Computed values

formula & symmetry & case & method & remark & result \\
\hline
InSbSe & Pm, #6 & vacancy on the Se sublattice (V$_{\mathrm{Se}}$), 1b site (0.08, 0.5, 0.81) & HSE06 & - & transition level above valence band (0/-1) 1.26 eV; transition level below conduction band (0/-1) 0.10 eV \\
(100)-oriented CsCl-type ScAg surface & - & outermost layer Ag, subsurface Sc & r2SCAN & - & work function 4.10 eV \\
Mg3ZnS4 & P-43m & Zn on S's site & r2SCAN with HSE06 band edges & further charges may be stable & zero phonon line (hole capture at charge +1) 2.39 eV; relaxation energy (hole capture at charge +1) 1.00 eV; emission peak if radiative (hole capture at charge +1) 1.39 eV; emission width at 300 K (hole capture at charge +1) 0.56 eV \\
(001)-oriented KEuPdO$_3$ surface & C2/m, #12 & outermost layer K, subsurface O & r2SCAN & - & surface energy 0.46 J/m² \\
(10$\bar{1}$1)-oriented SrPd$_3$Al$_2$ surface & P6/mmm, #191 & outermost layer Al, subsurface Pd and, on the other side, outermost layer SrPd$_2$, subsurface Al & r2SCAN & - & mean surface energy 1.37 J/m²; mean tensile surface stress averaged over directions 0.8 N/m \\
Pr$_2$O$_2$Te (praseodymium oxytelluride) & I4/mmm, #139 & (101) surface, outermost layer Pr, subsurface O & r2SCAN & - & surface energy 0.97 J/m² \\
ScGdO3 & Ia-3 & random alloy & HSE06 & - & calculated band gap 5.50 eV \\
ZnRhF$_5$ & C2/c, #15 & Al-for-Zn substitution (Al$_{\mathrm{Zn}}$) & r2SCAN with HSE06 band edges & further charges may be stable & emission width at 300 K (hole capture at charge 0) 0.55 eV \\
(001)-oriented Tb$_2$Ni$_2$In surface & Cmmm, #65 & outermost layer half a plane of Tb, subsurface Ni$_2$In & r2SCAN & - & work function 3.05 eV \\
BaNi$_{0.25}$Co$_{0.75}$O$_3$ & P6$_3$/mmc, #194 & disordered solid solution & r2SCAN+U & - & volume 13.3 Å³ per atom \\
(010)-oriented Sr$_3$PdIrO$_6$ surface & C2/c, #15 & outermost layer Sr$_2$O$_2$, subsurface Sr, from the bulk band edges & HSE06 & - & ionization energy 3.34 eV \\
LiMg$_2$InSe$_4$ & Pmn2$_1$, #31 & electron trapped by its own lattice distortion & r2SCAN+rVV10 & no self-trapped carrier was found & trapping energy 0.00 eV \\